Simulation summary

Within r²SCAN with HSE06 band edges, substitutional vanadium on the Cd site in orthorhombic BeCd2O3 (Cmc21) (remark: further charges may be stable) is found to have a classical energy barrier for hole capture by multiphonon emission at charge +2 of 0.05 eV.
A vanadium interstitial in triclinic V2Bi4O11 (P-1) was studied in r²SCAN with HSE06 band edges (remark: further charges may be stable), where its classical energy barrier for hole capture by multiphonon emission at charge +4 equals 0.84 eV.